compound  symmetry  system  method  remark  result
L12 TiRh3  -  uniaxially strained by -3% along [111]  r2SCAN  -  electronic density of states near the Fermi level (within about 0.2 eV) 0.840 states/eV per atom; average electron speed at the Fermi level 4.368 10⁵ m/s; energy difference ΔE with respect to the unstrained lattice 18.37 meV/atom; σ (uniaxial, tension positive) -14.25 GPa
YNbP2  R-3m, rhombohedral  -  PBEsol  -  enthalpy of formation -1.21 eV per atom
CdMgZnSSe2  Cc, monoclinic  uniaxially strained by +1.5% along [010], zero transverse strain  optB88-vdW  -  calculated E_gap 1.42 eV
ordered ZnTe0.75Se0.25  Amm2, orthorhombic  -  r2SCAN  -  density ρ 5.274 g/cm3; average distance from each atom to its closest neighbor 2.557 Å; unit-cell parameter a 4.268 Å; unit-cell parameter b 10.46 Å; length of lattice vector c 10.20 Å; Zn-site bond length averaged over the 4 nearest neighbours 2.607 Å
Mg2SSe  R-3m  -  r2SCAN  -  unit-cell parameter a 3.768 Å; length of lattice vector c 18.47 Å; density ρ 3.502 g/cm3; average distance from each atom to its closest neighbor 2.648 Å; min. NN distance for Mg 2.631 Å
LaPtSi  I41md, tetragonal  (001) in-plane biaxial strain of -1.5%  r²SCAN+SOC  doubtful  energy difference ΔE with respect to the unstrained lattice 5.078 meV/atom
ordered Ga0.75Al0.25P0.25As0.75  P3m1, trigonal  (0001) in-plane biaxial strain of -1%  GFN1-xTB (tight binding)  -  lowest optical phonon frequency at Γ (imaginary shown as negative) 40.32 1/cm
BaCaBi2O4I2  Amm2  -  MS1  -  calculated E_gap 3.22 eV